Computed values

compound	symmetry	case	theory	remark	result
Nb2W5C2N5	P-6m2	Zr substituting for W (site 1 of 3), 20% Zr	DFT-LDA	-	DOS near E_F (about ±0.4 eV) 0.296 states/eV per atom
TiBr2I	Cmcm	Ni substituting for Ti, 1 in 8	r²SCAN+rVV10	doubtful: the cells may be in different spin or electronic states, so their differences needn't come from the stated change	DOS near E_F (about ±0.4 eV) 0.284 states/eV per atom; degree of spin polarisation around E_F 15.68 %; net spin magnetisation per cell 2.058 Bohr magnetons; largest local spin magnetic moment μ_spin 1.464 Bohr magnetons
PtNi3	I4/mmm	neutral vacant Pt site (Va_Pt), cell size N_atoms = 32	DFT (r2SCAN)	-	DOS near E_F (about ±0.4 eV) 1.043 states/eV per atom; degree of spin polarisation around E_F -72.14 %; net spin magnetisation per cell 21.86 Bohr magnetons; largest local spin magnetic moment μ_spin 0.895 Bohr magnetons
RhPt8	I4/mmm	Pd substituting for Pt (next to 11 Pt and 1 Rh), 1 in 24	BEEF-vdW	-	DOS near E_F (about ±0.4 eV) 1.693 states/eV per atom
Ca3Pd2	R-3	-	DFT (r2SCAN)	-	DOS near E_F (about ±0.4 eV) 0.410 states/eV per atom
Ba2AuSn3	Fmmm	Sb substituting for Sn (site 1 of 2), 1 in 12	hybrid DFT (HSE06)	-	DOS near E_F (about ±0.4 eV) 0.281 states/eV per atom
La2FeZnC	P4/mmm	substitutional In impurity at the Zn site (In_Zn), substitution level 1/6	hybrid DFT (HSE06)	doubtful: the cells may be in different spin or electronic states, so their differences needn't come from the stated change	DOS near E_F (about ±0.4 eV) 0.533 states/eV per atom; degree of spin polarisation around E_F 11.50 %; net spin magnetisation per cell 11.04 Bohr magnetons; largest local spin magnetic moment μ_spin 2.528 Bohr magnetons
Sc10Ga3As3	P-62m	Ge substituting for Ga, 1 in 6	DFT-LDA	-	DOS near E_F (about ±0.4 eV) 0.775 states/eV per atom
Nb7Ir6	R-3m	-	DFT (r2SCAN)	-	DOS near E_F (about ±0.4 eV) 0.811 states/eV per atom
Y3ZnN	Pnma	substitutional Cu impurity at the Zn site (Cu_Zn), substitution level 1/8	DFT (PBEsol)	doubtful: the average over energy may be far from the value at the Fermi level itself, and can even change the other way	DOS near E_F (about ±0.4 eV) 0.460 states/eV per atom
LaMnGe	P4/nmm	neutral vacant Mn site (Va_Mn), cell size N_atoms = 24	DFT (r2SCAN)	doubtful: it relaxed to a cell whose proportions differ from the given one's by over 8%	DOS near E_F (about ±0.4 eV) 0.586 states/eV per atom; degree of spin polarisation around E_F -39.24 %; net spin magnetisation per cell 27.72 Bohr magnetons; largest local spin magnetic moment μ_spin 4.110 Bohr magnetons
Ca2Zn3Al	P6_3/mmc	substitutional Au impurity at the Zn site (Au_Zn), substitution level 1/18	HSEsol	-	DOS near E_F (about ±0.4 eV) 0.324 states/eV per atom
GaAlNP	P-4m2	O substituting for N, 1 in 8	DFT-LDA	-	DOS near E_F (about ±0.4 eV) 0.069 states/eV per atom
Ta2NbMo8	C2/m	-	hybrid DFT (HSE06)	-	DOS near E_F (about ±0.4 eV) 0.414 states/eV per atom
Au4AgCu2	Pbam	substitutional Li impurity at the Au site (Li_Au) (12-fold site), substitution level 1/16	MS-PBEl	-	DOS near E_F (about ±0.4 eV) 0.300 states/eV per atom
VRuCoGa	P4mm	neutral vanadium-on-Ru antisite defect, cell size N_atoms = 32	DFT (r2SCAN)	doubtful	DOS near E_F (about ±0.4 eV) 0.543 states/eV per atom; degree of spin polarisation around E_F 57.78 %; net spin magnetisation per cell 7.023 Bohr magnetons; largest local spin magnetic moment μ_spin 1.092 Bohr magnetons
LaNi3Cu2	P6/mmm	neutral vacant La site (Va_La), cell size N_atoms = 36	hybrid DFT (HSE06)	-	DOS near E_F (about ±0.4 eV) 0.363 states/eV per atom
Sc3InO2	Pmmn	-	HSE12	-	DOS near E_F (about ±0.4 eV) 0.199 states/eV per atom
Fe3Ge	Pm-3m	Ru substituting for Ge, 1 in 8	BEEF-vdW	-	DOS near E_F (about ±0.4 eV) 0.851 states/eV per atom; degree of spin polarisation around E_F -26.84 %; largest local spin magnetic moment μ_spin 2.306 Bohr magnetons
Mg3Hf2TaN6	C2/m	-	r²SCAN+rVV10	-	DOS near E_F (about ±0.4 eV) 0.159 states/eV per atom
Mn3B2	P4/mbm	neutral vacant B site (Va_B), cell size N_atoms = 40	hybrid DFT (HSE06)	-	DOS near E_F (about ±0.4 eV) 0.443 states/eV per atom; degree of spin polarisation around E_F -17.39 %; largest local spin magnetic moment μ_spin 3.455 Bohr magnetons
Zr3S3Se2Te	P3m1	substitutional Sc impurity at the Zr site (Sc_Zr) (next to 6 S), substitution level 1/12	r²SCAN+rVV10	-	DOS near E_F (about ±0.4 eV) 0.191 states/eV per atom
UWN4	P4/mmm	-	HSEsol	-	DOS near E_F (about ±0.4 eV) 0.160 states/eV per atom
Cu2GeS3 (copper germanium sulphide)	Cm	-	DFT-LDA	-	DOS near E_F (about ±0.4 eV) 0.146 states/eV per atom